Relaxed structures from a DFT study of the reaction C2H5* + H* → C2H6(g) (recombinative desorption) at two top atoms that face each other across a trough (In-C2H5 and Sb-H) on otherwise clean InSb(110)

They can include metastable forms and reference structures, such as a clean host or a free molecule. Learned potentials proposed many of the starting structures, and made any amorphous part.

A slab (C2H18In30Sb30), relaxed in r2SCAN+rVV10 with the first 24 atoms held:
80
Lattice="13.8336 0 0 0 13.0424 0 0 0 27.5" pbc="T T F"
H 0 1.01 6
H 4.611 1.01 6
H 9.222 1.01 6
H 2.306 3.898 6.024
H 6.917 3.898 6.024
H 11.528 3.898 6.024
H 0 7.532 6
H 4.611 7.532 6
H 9.222 7.532 6
H 2.306 10.419 6.024
H 6.917 10.419 6.024
H 11.528 10.419 6.024
In 0 0 7.429
In 4.611 0 7.429
In 9.222 0 7.429
Sb 2.306 4.891 7.429
Sb 6.917 4.891 7.429
Sb 11.528 4.891 7.429
In 0 6.521 7.429
In 4.611 6.521 7.429
In 9.222 6.521 7.429
Sb 2.306 11.412 7.429
Sb 6.917 11.412 7.429
Sb 11.528 11.412 7.429
Sb 4.615 1.545 9.75
In 2.302 3.172 9.694
In 6.929 3.17 9.688
In 11.521 3.173 9.691
In 2.312 9.661 9.651
In 6.907 9.677 9.678
In 11.532 9.677 9.679
Sb 9.226 1.525 9.762
Sb 13.829 1.539 9.753
Sb 0.001 8.04 9.773
Sb 4.612 8.033 9.772
Sb 9.221 8.059 9.759
Sb 2.31 4.757 12.047
Sb 6.934 4.776 12.02
Sb 11.511 4.78 12.028
Sb 2.307 11.284 11.973
Sb 6.921 11.263 12.036
Sb 11.52 11.262 12.039
In 4.625 12.908 11.996
In 9.219 12.916 12.033
In 13.819 12.903 12.001
In 0 6.397 12.061
In 4.62 6.4 12.065
In 9.218 6.439 12.051
Sb 0.01 1.618 14.225
Sb 4.634 1.617 14.231
In 2.373 9.56 14.221
Sb 9.19 1.564 14.298
In 11.499 3.211 14.406
Sb 4.634 7.921 14.416
Sb 0 8.027 14.382
Sb 9.2 8.05 14.382
In 6.852 9.662 14.398
In 11.524 9.675 14.413
In 2.334 3.277 14.495
In 6.917 3.299 14.454
In 13.547 12.61 16.05
In 9.22 12.47 16.083
In 4.917 12.617 16.072
In 0.042 5.848 16.179
In 9.173 5.87 16.176
Sb 2.315 11.468 16.38
In 4.603 6.278 16.772
Sb 11.519 4.514 16.924
Sb 6.977 11.012 16.95
Sb 2.346 4.512 16.995
Sb 6.868 4.523 16.971
Sb 11.477 11.028 16.955
H 2.307 10.422 17.722
H 5.357 8.405 18.314
H 3.603 8.242 18.364
C 4.542 7.689 18.458
C 4.645 6.987 19.805
H 3.835 6.267 19.949
H 5.584 6.435 19.901
H 4.6 7.694 20.641
